Computed values

[r²SCAN] cubic MgAgSb [F-43m, #216]: resistivity at 300 K of a square wire 8 nm wide in r2SCAN = 82.3 μΩ cm
[r²SCAN] tetragonal ScNi2Si2 [I4/mmm, #139]: resistivity at 300 K of a square wire 8 nm wide in r2SCAN = 17.8 μΩ cm
[r²SCAN] cubic Y3InN [Pm-3m, #221]: resistivity at 300 K of a square wire 8 nm wide in r2SCAN = 54.3 μΩ cm
[r²SCAN] tetragonal TaGa3 [I4/mmm, #139]: resistivity at 300 K of a square wire 8 nm wide in r2SCAN = 67.8 μΩ cm
[r²SCAN] hexagonal Hf2SnB3 [P-6m2, #187]: resistivity at 300 K of a square wire 8 nm wide in r2SCAN = 25.8 μΩ cm
[r²SCAN] cubic MgIr4Al3 [Im-3m, #229]: resistivity at 300 K of a square wire 8 nm wide in r2SCAN = 15.4 μΩ cm
[r²SCAN] L21 Ni2TiIn: resistivity at 300 K of a square wire 8 nm wide in r2SCAN = 63.8 μΩ cm
[r²SCAN] rhombohedral PtTe [R-3m, #166]: resistivity at 300 K of a square wire 8 nm wide in r2SCAN = 23.2 μΩ cm
[r²SCAN] cubic LiMgPt2 [Fm-3m, #225]: resistivity at 300 K of a square wire 8 nm wide in r2SCAN = 14.3 μΩ cm
[r²SCAN] ThB2C2 [P4/mbm]: resistivity at 300 K of a square wire 8 nm wide in r2SCAN = 30.6 μΩ cm
[r²SCAN] orthorhombic HoScB4 [Pmmm, #47]: resistivity at 300 K of a square wire 8 nm wide in r2SCAN = 24.1 μΩ cm
[r²SCAN] tetragonal RbZn2Sb2 [I4/mmm, #139]: resistivity at 300 K of a square wire 8 nm wide in r2SCAN = 32.6 μΩ cm
[r²SCAN] hexagonal NaCd2 [P6/mmm, #191]: resistivity at 300 K of a square wire 8 nm wide in r2SCAN = 19.9 μΩ cm
[r²SCAN] hexagonal SrNiSb [P-6m2, #187]: resistivity at 300 K of a square wire 8 nm wide in r2SCAN = 23.9 μΩ cm
[r²SCAN] TiBeC [P63/mmc]: resistivity at 300 K of a square wire 8 nm wide in r2SCAN = 32.6 μΩ cm
[r²SCAN] TiNbH4 [P4/mmm]: resistivity at 300 K of a square wire 8 nm wide in r2SCAN = 32.0 μΩ cm
[r²SCAN] tetragonal LaNiGe2Si [I4mm, #107]: resistivity at 300 K of a square wire 8 nm wide in r2SCAN = 23.7 μΩ cm
[r²SCAN] orthorhombic Ti2TaB4 [Pmm2, #25]: resistivity at 300 K of a square wire 8 nm wide in r2SCAN = 26.6 μΩ cm
[r²SCAN] orthorhombic Ca2Pd2Au [Immm, #71]: resistivity at 300 K of a square wire 8 nm wide in r2SCAN = 20.4 μΩ cm
[r²SCAN] Ni2BeSi2 [P-3m1]: resistivity at 300 K of a square wire 8 nm wide in r2SCAN = 21.9 μΩ cm
[r²SCAN] orthorhombic Sr4AlGe3 [Pmm2, #25]: resistivity at 300 K of a square wire 8 nm wide in r2SCAN = 44.4 μΩ cm
[r²SCAN] cubic NiAlSi [F-43m, #216]: resistivity at 300 K of a square wire 8 nm wide in r2SCAN = 15.1 μΩ cm
[r²SCAN] monoclinic LiSn [P2/m, #10]: resistivity at 300 K of a square wire 8 nm wide in r2SCAN = 17.2 μΩ cm
[r²SCAN] MoSi2-type Zr2Pd [I4/mmm, #139]: resistivity at 300 K of a square wire 8 nm wide in r2SCAN = 36.0 μΩ cm
[r²SCAN] Na3Ba2N [P-3m1]: resistivity at 300 K of a square wire 8 nm wide in r2SCAN = 28.4 μΩ cm
[r²SCAN] tetragonal PdPtSn4 [P4/mmm, #123]: resistivity at 300 K of a square wire 8 nm wide in r2SCAN = 20.4 μΩ cm
[r²SCAN] SrIr2Si2 [I4/mmm]: resistivity at 300 K of a square wire 8 nm wide in r2SCAN = 26.4 μΩ cm
[r²SCAN] trigonal Rh3BeZnSi [P3m1, #156]: resistivity at 300 K of a square wire 8 nm wide in r2SCAN = 18.5 μΩ cm
[r²SCAN] cubic CoPtBe2 [Fm-3m, #225]: resistivity at 300 K of a square wire 8 nm wide in r2SCAN = 12.7 μΩ cm
[r²SCAN] tetragonal Ti2TcH2 [I4/mmm, #139]: resistivity at 300 K of a square wire 8 nm wide in r2SCAN = 26.3 μΩ cm
[r²SCAN] NaIn2 [Cmcm]: resistivity at 300 K of a square wire 8 nm wide in r2SCAN = 34.4 μΩ cm
[r²SCAN] tetragonal LiRuAs [P4/nmm, #129]: resistivity at 300 K of a square wire 8 nm wide in r2SCAN = 30.9 μΩ cm